η-Ni6W6C
functional: r²SCAN
mean Bader basin volume (W): 14.3 Å³
mean Bader basin volume (Ni): 10.6 Å³
mean Bader basin volume (C): 9.8 Å³

Pd2CoSc8 (#12)
functional: r²SCAN
mean Bader basin volume (Sc): 14.1 Å³
mean Bader basin volume (Co): 37.8 Å³
mean Bader basin volume (Pd): 37.4 Å³